First-principles data

DFT-PBEsol predicts that tetragonal LaPdGeN (P4/nmm, no. 129) has a lowest ω$_{opt}$(Γ) (< 0 if imaginary) of 95.99 cm-1, a phonon resistivity ρ$_{ph}$ perpendicular to c at T = 300 K of 38.38 μΩ-cm, a c-axis resistivity due to electron-phonon scattering at 300 K of 30.98 μΩ-cm, an electron-phonon coupling parameter of 0.400 and an average distance an electron travels between collisions at 300 K of 5.541 nm. BLYP predicts that hexagonal LaIrPt (P$\bar{6}$m2, no. 187) has an average DOS within approximately ±0.2 eV of the Fermi level of 0.391 states/eV per atom and a mean carrier speed at the Fermi energy of 1.917 10⁵ m/s. DFT-PBEsol gives tetragonal MgCdTe$_2$ (P$\bar{4}$m2, no. 115) (remark: without LO-TO splitting) a highest-frequency Γ mode without LO–TO splitting of 255 cm-1. PBEsol+D3(BJ) predicts that monoclinic Mg$_2$ZnCdTe$_4$ (Pm, no. 6) has an average electron effective mass of 0.12 m₀. MACE-MPA-0 (machine-learned potential) predicts that tetragonal ZrTa$_2$Ga$_4$ (I4/mmm, no. 139) has an E$_{form}$ of -0.33 eV per atom. DFT-HSE06 predicts that Na2CaPbBr6 (R3) has an E$_{form}$ of -1.69 eV per atom. HISS predicts that tetragonal MoNb$_2$Si$_2$ (P4/mbm, no. 127) has a calculated band gap E$_g$ of 0.00 eV. PET-OMat-S (machine-learned potential) predicts that tetragonal LiAg$_2$SbS$_4$ (I$\bar{4}$, no. 82) has an average volume per atom of 23.8 Å³ per atom. DFT-r2SCAN predicts that Mg2SiO4 (P-3m1) (+3% biaxial strain in the (0001) plane) has a calculated minimum direct band gap of 5.304 eV. Experiment gives unstrained Mg2SiO4 (forsterite, Pnma) a band gap of 8.4 eV (single crystal). vdW-DF predicts that hexagonal Ni$_3$In (+3% biaxial strain in the (11-20) plane) has a net magnetization of 0.00 μB/atom. DFT-r2SCAN gives tetragonal ZrNiCuSi$_2$ (I$\bar{4}$m2, no. 119) (+1.2% uniaxial strain along [100]) an average DOS within approximately ±0.2 eV of the Fermi level of 0.264 states/eV per atom, a ΔE vs. the undeformed cell of 1.264 meV/atom and a uniaxial normal stress (compression negative) of 2.448 GPa. DFT-HSE06 predicts that rhombohedral ScAl$_2$CNO (R$\bar{3}$m, no. 166) has a calculated minimum direct band gap of 1.973 eV. PET-OMAD-S (machine-learned potential) predicts that hexagonal close-packed Ru (remark: without LO-TO splitting) has a highest-frequency Γ mode without LO–TO splitting of 255 cm-1. DFT-HSE06 predicts that hexagonal NbAg$_2$ (P6/mmm, no. 191) (at 12 GPa) (remark: without LO-TO splitting) has a highest-frequency Γ mode without LO–TO splitting of 221 cm-1. PET-OMat-S (machine-learned potential) gives cubic Ge$_2$SiN$_4$ (Fd$\bar{3}$m, no. 227) (+3% biaxial strain in the (111) plane) a directionally averaged lattice thermal conductivity κ$_L$ at 300 K of 22.26 W/(m K), a phonon thermal conductivity κ$_{ph}$ in the plane normal to c at 300 K of 20.91 W/(m K), a lattice thermal conductivity κ$_L$ along c at 300 K of 24.94 W/(m K) and a κ$_l$,avg (300 K, no isotope scattering) of 23.26 W/(m K). DFT-PBEsol predicts that cubic MgYCu$_2$ (Fm$\bar{3}$m, no. 225) has an E$_{form}$ of -0.18 eV per atom. Stillinger-Weber (force field) gives monoclinic Cd$_2$Hg$_2$ZnSe$_5$ (Cm, no. 8) (-0.75% biaxial strain in the (001) plane) a ΔE vs. the undeformed cell of 0.859 meV/atom and a ⟨σ$_∥$⟩ (tension positive) of -0.696 GPa. DFT-r2SCAN gives NaGaBr3 (C2/m) an average electron effective mass of 1.20 m₀. DFT-r2SCAN predicts that triclinic ScBi$_2$SbS$_6$ (P1, no. 1) has an average volume per atom of 26.5 Å³ per atom. DFT-PBEsol gives monoclinic HfPb$_2$ (P2$_1$/m, no. 11) an average volume per atom of 24.4 Å³ per atom. DFT-PBEsol gives BaCaGeS4 (P21/m) an E$_{form}$ of -1.47 eV per atom. DFT-r2SCAN predicts that MgCN2 (R-3m) (remark: without LO-TO splitting) has a highest-frequency Γ mode without LO–TO splitting of 2176 cm-1. DFT-HSE06 predicts that trigonal InAl$_3$P$_3$Bi (P3m1, no. 156) (at 3 GPa) (remark: without LO-TO splitting) has a highest-frequency Γ mode without LO–TO splitting of 471 cm-1. DFT-r2SCAN predicts that rhombohedral ZnScAsSe (R3m, no. 160) has a lowest ω$_{opt}$(Γ) (< 0 if imaginary) of 44.07 cm-1. DFT-r2SCAN gives tetragonal Sc$_3$RhIn$_2$ (P4/mmm, no. 123) an E$_{form}$ of -0.72 eV per atom. DFT-r2SCAN predicts that MgLu2HfO6 (R-3) has an average electron effective mass of 0.49 m₀. DFT-r2SCAN predicts that hexagonal Zr$_3$PdCu$_2$Al$_3$ (P$\bar{6}$2m, no. 189) has an E$_{form}$ of -0.62 eV per atom. DFT-PBEsol gives Ti4RhAu (P4/mmm) an average volume per atom of 15.7 Å³ per atom. MACE-MPA-0 (machine-learned potential) predicts that tetragonal In$_3$AuSb$_4$ (I$\bar{4}$2m, no. 121) has an elastic modulus C$_{44}$ of 23.09 GPa, a Poisson's ratio (Voigt–Reuss–Hill average) of 0.340, a polycrystalline longitudinal sound velocity of 3.132 km s⁻¹, a transverse wave speed c$_T$ in a polycrystalline solid of 1.540 km s⁻¹ and a Debye temperature Θ$_D$ from the average sound velocity of 158.2 K. optB88-vdW gives monoclinic Cs$_3$Rb$_3$Cl$_2$Br$_4$ (C2, no. 5) an average electron effective mass of 0.43 m₀. DFT-r2SCAN predicts that cubic ScCu$_2$Zn (Fm$\bar{3}$m, no. 225) has an E$_{form}$ of -0.27 eV per atom. DFT-PBEsol gives cubic Na$_3$TeF (Pm$\bar{3}$m, no. 221) (+1.2% uniaxial strain along [111]) a lowest ω$_{opt}$(Γ) (< 0 if imaginary) of 102.0 cm-1, a one-third of the trace of the high-frequency dielectric tensor of 4.158, a long-wavelength refractive index n$_∞$ averaged over polarisation directions of 2.039 and an extraordinary minus ordinary refractive index of 0.010.